First-principles data

Compound & System & Functional & Remark & Isotropic part of the ¹³⁹La hyperfine tensor [MHz] & ¹³⁹La dipolar hyperfine term A_dip (A∥ = A_iso + 2A_dip) [MHz] \\
\hline
A-La₂O₃ & Zr(La)–Hᵢ pair, charge +1, spin 1/2, about C1 symmetry, nucleus: La with 7 O at 2.34 to 2.84 Å, 4.78 Å from the atom with the most spin & r2SCAN on HSE06 geometries & hardly checked against measurements for such a metal; this charge is never the stable one; the isotropic part lacks core polarization & 40.6 & -0.70 \\